1. Heusler Ni2ZrGa (No. 225), crystal structure from r2SCAN: LAK (remark: the lattice has imaginary phonons at 295 K in one or more functionals) specific Sharvin conductance, (001) plane 0.664 ×10¹⁵ S/m², specific Sharvin conductance, (110) plane 0.718 ×10¹⁵ S/m², specific Sharvin conductance, (111) plane 0.763 ×10¹⁵ S/m²
2. YNi3Ga2 intermetallic (No. 191), crystal structure from r2SCAN: LAK specific Sharvin conductance, (0001) plane 0.832 ×10¹⁵ S/m², specific Sharvin conductance, (10-10) plane 0.251 ×10¹⁵ S/m², specific Sharvin conductance, (11-20) plane 0.246 ×10¹⁵ S/m², specific Sharvin conductance, (10-11) plane 0.753 ×10¹⁵ S/m²
3. LaPdSb2 (lanthanum palladium antimonide) (No. 129), crystal structure from r2SCAN: HSE (remark: without dispersion, so weakly bound layers or chains may lie too far apart) specific Sharvin conductance, (001) plane 0.198 ×10¹⁵ S/m², specific Sharvin conductance, (100) plane 0.485 ×10¹⁵ S/m², specific Sharvin conductance, (110) plane 0.468 ×10¹⁵ S/m², specific Sharvin conductance, (101) plane 0.452 ×10¹⁵ S/m², specific Sharvin conductance, (111) plane 0.450 ×10¹⁵ S/m²
4. LiAg intermetallic (No. 141), crystal structure from r2SCAN: r²SCAN + spin-orbit coupling (remark: the lattice has imaginary phonons at 295 K in one or more functionals) specific Sharvin conductance, (001) plane 0.711 ×10¹⁵ S/m², specific Sharvin conductance, (100) plane 0.668 ×10¹⁵ S/m², specific Sharvin conductance, (110) plane 0.715 ×10¹⁵ S/m², specific Sharvin conductance, (101) plane 0.698 ×10¹⁵ S/m², specific Sharvin conductance, (111) plane 0.685 ×10¹⁵ S/m²
5. Zr2Al intermetallic (No. 140): RPBE (remark: not checked against measurements) specific Sharvin conductance, (001) plane 0.678 ×10¹⁵ S/m², specific Sharvin conductance, (100) plane 0.514 ×10¹⁵ S/m², specific Sharvin conductance, (110) plane 0.515 ×10¹⁵ S/m², specific Sharvin conductance, (101) plane 0.671 ×10¹⁵ S/m², specific Sharvin conductance, (111) plane 0.642 ×10¹⁵ S/m², direction-averaged specific Sharvin conductance 0.602 ×10¹⁵ S/m²
6. YPd2Si2 (yttrium palladium silicide) (No. 139), crystal structure from r2SCAN: HSE specific Sharvin conductance, (001) plane 0.817 ×10¹⁵ S/m², specific Sharvin conductance, (100) plane 0.554 ×10¹⁵ S/m², specific Sharvin conductance, (110) plane 0.536 ×10¹⁵ S/m², specific Sharvin conductance, (101) plane 0.617 ×10¹⁵ S/m², specific Sharvin conductance, (111) plane 0.562 ×10¹⁵ S/m²
7. NbOsTe4 (niobium osmium telluride) (No. 31), structure optimized with r2SCAN, axes chosen so that c > b > a: r²SCAN (remark: without dispersion, so weakly bound layers or chains may lie too far apart) specific Sharvin conductance, (001) plane 0.0580 ×10¹⁵ S/m², specific Sharvin conductance, (100) plane 0.204 ×10¹⁵ S/m², specific Sharvin conductance, (010) plane 0.0890 ×10¹⁵ S/m², specific Sharvin conductance, (110) plane 0.196 ×10¹⁵ S/m², specific Sharvin conductance, (101) plane 0.197 ×10¹⁵ S/m², specific Sharvin conductance, (011) plane 0.0819 ×10¹⁵ S/m²
8. BaPtSb (P-6m2), r2SCAN structure: r²SCAN + spin-orbit coupling (remark: without dispersion, so weakly bound layers or chains may lie too far apart) specific Sharvin conductance, (0001) plane 0.159 ×10¹⁵ S/m², specific Sharvin conductance, (10-10) plane 0.493 ×10¹⁵ S/m², specific Sharvin conductance, (11-20) plane 0.509 ×10¹⁵ S/m², specific Sharvin conductance, (10-11) plane 0.412 ×10¹⁵ S/m²
9. ScAu2In (Fm-3m), r2SCAN structure: HSE specific Sharvin conductance, (001) plane 0.616 ×10¹⁵ S/m², specific Sharvin conductance, (110) plane 0.625 ×10¹⁵ S/m², specific Sharvin conductance, (111) plane 0.670 ×10¹⁵ S/m²
10. B1 YBi, crystal structure from r2SCAN: HSE (remark: without dispersion, so weakly bound layers or chains may lie too far apart) specific Sharvin conductance, (001) plane 0.0843 ×10¹⁵ S/m², specific Sharvin conductance, (110) plane 0.0859 ×10¹⁵ S/m², specific Sharvin conductance, (111) plane 0.0874 ×10¹⁵ S/m²
11. C14 ReBe2: GGA-PBEsol (remark: not checked against measurements) specific Sharvin conductance, (0001) plane 0.884 ×10¹⁵ S/m², specific Sharvin conductance, (10-10) plane 0.710 ×10¹⁵ S/m², specific Sharvin conductance, (11-20) plane 0.710 ×10¹⁵ S/m², specific Sharvin conductance, (10-11) plane 0.768 ×10¹⁵ S/m², direction-averaged specific Sharvin conductance 0.789 ×10¹⁵ S/m²
12. SrAu2Ga2 intermetallic (No. 129), crystal structure from r2SCAN: r²SCAN + spin-orbit coupling specific Sharvin conductance, (001) plane 0.251 ×10¹⁵ S/m², specific Sharvin conductance, (100) plane 0.604 ×10¹⁵ S/m², specific Sharvin conductance, (110) plane 0.583 ×10¹⁵ S/m², specific Sharvin conductance, (101) plane 0.576 ×10¹⁵ S/m², specific Sharvin conductance, (111) plane 0.570 ×10¹⁵ S/m²
13. AlB2-type ScB2 (P6/mmm): r²SCAN (remark: not checked against measurements) specific Sharvin conductance, (0001) plane 0.642 ×10¹⁵ S/m², specific Sharvin conductance, (10-10) plane 0.732 ×10¹⁵ S/m², specific Sharvin conductance, (11-20) plane 0.728 ×10¹⁵ S/m², specific Sharvin conductance, (10-11) plane 0.708 ×10¹⁵ S/m², direction-averaged specific Sharvin conductance 0.708 ×10¹⁵ S/m²
14. YRuGa3 intermetallic (No. 221), crystal structure from r2SCAN: LAK specific Sharvin conductance, (001) plane 0.355 ×10¹⁵ S/m², specific Sharvin conductance, (110) plane 0.332 ×10¹⁵ S/m², specific Sharvin conductance, (111) plane 0.327 ×10¹⁵ S/m²
15. Li4RhH4 (lithium rhodium hydride) (No. 87), crystal structure from r2SCAN: r²SCAN specific Sharvin conductance, (001) plane 0.422 ×10¹⁵ S/m², specific Sharvin conductance, (100) plane 0.320 ×10¹⁵ S/m², specific Sharvin conductance, (110) plane 0.310 ×10¹⁵ S/m², specific Sharvin conductance, (101) plane 0.418 ×10¹⁵ S/m², specific Sharvin conductance, (111) plane 0.404 ×10¹⁵ S/m²
16. LaZnSn intermetallic (No. 194), crystal structure from r2SCAN: LAK specific Sharvin conductance, (0001) plane 0.0687 ×10¹⁵ S/m², specific Sharvin conductance, (10-10) plane 0.102 ×10¹⁵ S/m², specific Sharvin conductance, (11-20) plane 0.103 ×10¹⁵ S/m², specific Sharvin conductance, (10-11) plane 0.102 ×10¹⁵ S/m²
17. D022 Al3Ti (I4/mmm), D022 structure: HSE (remark: not checked against measurements) specific Sharvin conductance, (001) plane 0.496 ×10¹⁵ S/m², specific Sharvin conductance, (100) plane 0.546 ×10¹⁵ S/m², specific Sharvin conductance, (110) plane 0.494 ×10¹⁵ S/m², specific Sharvin conductance, (101) plane 0.540 ×10¹⁵ S/m², specific Sharvin conductance, (111) plane 0.502 ×10¹⁵ S/m², direction-averaged specific Sharvin conductance 0.520 ×10¹⁵ S/m²
18. Nb2CS MAX phase (P63/mmc), r2SCAN structure: r²SCAN specific Sharvin conductance, (0001) plane 0.346 ×10¹⁵ S/m², specific Sharvin conductance, (10-10) plane 0.744 ×10¹⁵ S/m², specific Sharvin conductance, (11-20) plane 0.733 ×10¹⁵ S/m², specific Sharvin conductance, (10-11) plane 0.732 ×10¹⁵ S/m²
19. CaPdPb (Pnma), r2SCAN structure, axes b < a < c: GGA-PBEsol specific Sharvin conductance, (111) plane 0.388 ×10¹⁵ S/m²
20. LaNiSn (Pnma), r2SCAN structure, axes b < c < a: GGA-PBEsol specific Sharvin conductance, (001) plane 0.285 ×10¹⁵ S/m², specific Sharvin conductance, (100) plane 0.381 ×10¹⁵ S/m², specific Sharvin conductance, (010) plane 0.366 ×10¹⁵ S/m², specific Sharvin conductance, (110) plane 0.356 ×10¹⁵ S/m², specific Sharvin conductance, (101) plane 0.341 ×10¹⁵ S/m², specific Sharvin conductance, (011) plane 0.337 ×10¹⁵ S/m²
21. LuRu3B2 (lutetium ruthenium boride) (No. 191), crystal structure from r2SCAN: r²SCAN specific Sharvin conductance, (0001) plane 0.790 ×10¹⁵ S/m², specific Sharvin conductance, (10-10) plane 0.582 ×10¹⁵ S/m², specific Sharvin conductance, (11-20) plane 0.583 ×10¹⁵ S/m², specific Sharvin conductance, (10-11) plane 0.747 ×10¹⁵ S/m²
22. Heusler Cu2HfAl: r²SCAN + spin-orbit coupling (remark: not checked against measurements) specific Sharvin conductance, (001) plane 0.589 ×10¹⁵ S/m², specific Sharvin conductance, (110) plane 0.629 ×10¹⁵ S/m², specific Sharvin conductance, (111) plane 0.673 ×10¹⁵ S/m², direction-averaged specific Sharvin conductance 0.634 ×10¹⁵ S/m²
23. CaPtAl intermetallic (No. 62), after r2SCAN structural relaxation, unit cell with b < a < c: r²SCAN specific Sharvin conductance, (001) plane 0.291 ×10¹⁵ S/m², specific Sharvin conductance, (100) plane 0.418 ×10¹⁵ S/m², specific Sharvin conductance, (010) plane 0.609 ×10¹⁵ S/m², specific Sharvin conductance, (110) plane 0.587 ×10¹⁵ S/m², specific Sharvin conductance, (101) plane 0.371 ×10¹⁵ S/m², specific Sharvin conductance, (011) plane 0.553 ×10¹⁵ S/m²
24. Cu3Au-type ZrIr3: r²SCAN + spin-orbit coupling (remark: not checked against measurements) specific Sharvin conductance, (001) plane 0.860 ×10¹⁵ S/m², specific Sharvin conductance, (110) plane 0.838 ×10¹⁵ S/m², specific Sharvin conductance, (111) plane 0.843 ×10¹⁵ S/m², direction-averaged specific Sharvin conductance 0.849 ×10¹⁵ S/m²